DFT results

| Crystal | Case | Method | Remark | Thermochemical threshold at 0 K [eV] |
|---|---|---|---|---|
| gas-phase dissociative electron attachment e⁻ + Si(iBu)Cl3 → SiCl3 + iBu⁻ | - | B2GP-PLYP-D3(BJ)//ωB97X-D3(BJ) | not checked against measurements | 3.85 |
| gas-phase dissociative electron attachment e⁻ + Rh(Me-amd)(CO)2 → Rh(Me-amd)(CO)⁻ + CO | Me-amd: N,N'-dimethylacetamidinato | B2GP-PLYP-D3(BJ)//ωB97X-D3(BJ) | not checked against measurements | 1.10 |
| gas-phase dissociative ionization e⁻ + SnHEt2 → SnHEt + C2H5⁺ + 2 e⁻ | - | ωB97M-V//ωB97X-D3(BJ) | not checked against measurements | 9.53 |
| the gas-phase dissociative ionization e⁻ + TiCp(OMe)3 → Ti(OMe)3 + Cp⁺ + 2 e⁻ | - | r2SCAN-D4//ωB97X-D3(BJ) | not checked against measurements | 11.27 |
| the gas-phase dissociative ionization e⁻ + MeN=CH2 → CH2NCH2 + H⁺ + 2 e⁻ | parent molecule: N-methylmethanimine | CCSD(T)//ωB97X-D3(BJ) | - | 17.36 |
| gas-phase dissociative ionization e⁻ + Ti(NMe2)2(OH)2 → Ti(NMe2)2(OH)⁺ + OH + 2 e⁻ | - | ωB97M-V//ωB97X-D3(BJ) | not checked against measurements | 10.83 |
| gas-phase ion-pair formation e⁻ + Zn(NMe2) → Zn⁺ + NMe2⁻ + e⁻ | - | r2SCAN-D4//ωB97X-D3(BJ) | not checked against measurements | 9.46 |
| the gas-phase dissociative electron attachment e⁻ + ZnMe(nBu) → Zn(nBu) + CH3⁻ | - | r2SCAN-D4//ωB97X-D3(BJ) | not checked against measurements | 3.02 |
| ReO₂Cl⁻ + O dissociation channel of electron attachment to an isolated ReO₃Cl molecule | - | CCSD(T)//ωB97X-D3(BJ) | not checked against measurements; a large triples correction | 3.51 |
| gas-phase dissociative ionization e⁻ + InH(OtBu) → In(OtBu) + H⁺ + 2 e⁻ | - | r2SCAN-D4//ωB97X-D3(BJ) | not checked against measurements | 14.65 |
| the gas-phase dissociative electron attachment e⁻ + YH(OMe)2 → YH(OMe)⁻ + OCH3 | - | PBE0-D3(BJ)//ωB97X-D3(BJ) | not checked against measurements | 3.98 |
| gas-phase dissociative ionization e⁻ + GaMe2(NH3) → GaMe(NH3) + CH3⁺ + 2 e⁻ | - | CCSD(T)//ωB97X-D3(BJ) | not checked against measurements | 11.46 |
| gas-phase ion-pair formation e⁻ + GaH2(NMe3) → GaH(NMe3)⁺ + H⁻ + e⁻ | - | B2GP-PLYP-D3(BJ)//ωB97X-D3(BJ) | not checked against measurements | 8.02 |
| the gas-phase dissociative electron attachment e⁻ + GeMe3(Me-amd) → GeMe3 + Me-amd⁻ | Me-amd: N,N'-dimethylacetamidinato | ωB97M-V//ωB97X-D3(BJ) | not checked against measurements | 1.71 |
| gas-phase dissociative ionization e⁻ + ZnEt(OSiH3) → ZnEt⁺ + SiH3O + 2 e⁻ | - | CCSD(T)//ωB97X-D3(BJ) | not checked against measurements | 11.80 |
| gas-phase dissociative electron attachment e⁻ + SiMe2(OSiH3) → SiMe(OSiH3)⁻ + CH3 | - | CCSD(T)//ωB97X-D3(BJ) | not checked against measurements | 1.90 |
| electron-impact polar dissociation of Sb(NH₂) gas to NH₂⁻ + Sb⁺ | - | PBE0-D3(BJ)//ωB97X-D3(BJ) | not checked against measurements; a ground state's spin is unsure; an atom's spin-orbit lowering may be too small | 10.55 |
| gas-phase ion-pair formation e⁻ + SnMe3(Me-amd) → SnMe2(Me-amd)⁺ + CH3⁻ + e⁻ | Me-amd: N,N'-dimethylacetamidinato | ωB97M-V//ωB97X-D3(BJ) | not checked against measurements | 7.63 |
| electron-attachment-induced cleavage of vapor-phase CH₂OH into neutral HOCH and the atomic hydrogen anion | parent molecule: hydroxymethyl radical | CCSD(T)//ωB97X-D3(BJ) | not checked against measurements | 2.74 |
| gas-phase dissociative electron attachment e⁻ + AsH(tBu) → As(tBu) + H⁻ | - | r2SCAN-D4//ωB97X-D3(BJ) | not checked against measurements | 2.23 |
| gas-phase dissociative electron attachment e⁻ + W(NtBu)2(NMe2)2 → W(NtBu)2(NMe2) + NMe2⁻ | - | ωB97M-V//ωB97X-D3(BJ) | not checked against measurements | 3.15 |
| electron-induced cleavage of a free WF₂(OH) molecule into neutral WF₂, the OH⁺ fragment ion and 2 outgoing electrons | - | CCSD(T)//ωB97X-D3(BJ) | not checked against measurements; a ground state's spin is unsure | 17.22 |
| SiH₃SiH⁺ + SiH₃ + 2e⁻ channel in electron ionization of gas-phase SiH(SiH₃)₂ | - | ωB97M-V//ωB97X-D3(BJ) | not checked against measurements | 10.70 |
| ion-pair production in the gas phase (e + GeFCl₂ → GeFCl⁺ + Cl⁻ + e) | - | B2GP-PLYP-D3(BJ)//ωB97X-D3(BJ) | not checked against measurements | 8.95 |